DFT results

Q: What does PET-MAD-S 1.6 (machine-learned potential) give for BaMgPt2Si in I-4m2?
A: The second-order elastic constant C44 is 39.49 GPa, the Poisson's ratio (Voigt–Reuss–Hill average) is 0.330, the longitudinal acoustic velocity (polycrystalline average) is 3.693 km/s, the polycrystalline shear wave velocity is 1.859 km/s and the Debye temperature derived from elastic moduli is 224.8 K.